Calculated properties

Within PBE, neutral Te on the In site in InGa<sub>3</sub>TeSe<sub>3</sub> [P3m1, trigonal] (under -0.75% of biaxial strain in the (0001) plane (on the ordered crystal's own axes), 32-atom cell) (remark: doubtful: the moment doesn't fit the electron count, so bands are partly filled on this k-mesh) is found to have a net spin magnetisation per cell of 0.777 μ_B and a maximum spin magnetic moment on a single atom of 0.153 μ_B.
A neutral Mo vacancy (next to 6 S) in Mo2S3Se [P-3m1] (36-atom cell) was studied in LDA (remark: doubtful: the moment doesn't fit the electron count, so bands are partly filled on this k-mesh), where its net spin magnetisation per cell equals 0.684 μ_B and its maximum spin magnetic moment on a single atom equals 0.077 μ_B.
A neutral Ge vacancy (site 2 of 2) in HfZrGe2O8 [I-4] (24-atom cell) was studied in LDA, where its net spin magnetisation per cell equals 3.999 μ_B and its maximum spin magnetic moment on a single atom equals 0.569 μ_B.
N substituting for O (next to 1 I) in Rb<sub>2</sub>O<sub>6</sub>IBr [R3m, rhombohedral] (16.7% N) was studied in LDA, where its net spin magnetisation per cell equals 1 μ_B and its maximum spin magnetic moment on a single atom equals 0.830 μ_B.